First-principles data

ordered In0.5Al0.5N (space group Cm, monoclinic), biaxially strained by -0.8% in the (001) plane by HSE06@PBE → calculated minimum direct energy gap 2.247 eV [experimental value: In0.5Al0.5N (alloy, wurtzite, P63mc): optical gap = 2.56 eV (film, sputtered on sapphire, degenerate n-type 10^20-10^21 cm-3, Burstein-Moss shifted)]
HgZnI4, sheet by HSE → calculated minimum direct energy gap 2.952 eV